cubic CdS (110)/tetragonal HfO2 (100) stack; r2SCAN+rVV10; work of separation 0.67 J/m²; shortest distance across 2.23 Å; interface dipole 1.13 eV